Computed values

beta-gallia, Ga self-interstitial paired with a substitutional Ca impurity at the Ga site, q = +2, 4-fold and 6-fold coordinated Ga sites, host Ga–O bond lengths 1.84–1.87 Å and 1.94–2.07 Å, respectively by r2SCAN (remark: such values missed their lab check) => O 1s binding energy shift relative to defect-free bulk in the initial-state approximation (single atom 3.4 Å from the defect centre) 1.17 eV, O 1s binding energy shift relative to defect-free bulk in the initial-state approximation (single atom 4.1 Å from the defect centre) 0.83 eV, O 1s binding energy shift relative to defect-free bulk in the initial-state approximation (single atom 4.4 Å from the defect centre) -0.53 eV
hafnium zirconate (space group #7), O vacancy paired with a substitutional Ta impurity at the Hf site, +1 charge state, polar o-phase, Hf and Zr ordered on alternate (001) planes, O site with O–Hf = 2.13–2.25 Å (×2) and O–Zr = 2.13–2.26 Å (×2) by r2SCAN (remark: such values missed their lab check) => O 1s binding energy shift from the defect-free crystal in the initial-state approximation, for one atom 2.0 Å from the defect centre (lower value of 2 site types at this distance) 0.40 eV, initial-state O 1s core-level binding energy shift relative to the pristine crystal for an atom 2.0 Å from the defect center (higher value of 2 inequivalent site types at that distance) 0.56 eV, O 1s binding energy shift relative to defect-free bulk in the initial-state approximation (single atom 2.1 Å from the defect centre) 0.49 eV, O 1s binding energy shift from the defect-free crystal in the initial-state approximation, for one atom 2.7 Å from the defect centre (lower value of 2 site types at this distance) 0.33 eV, initial-state O 1s core-level binding energy shift relative to the pristine crystal for an atom 2.7 Å from the defect center (higher value of 2 inequivalent site types at that distance) 0.61 eV, O 1s binding energy shift relative to defect-free bulk in the initial-state approximation (single atom 2.9 Å from the defect centre) 0.23 eV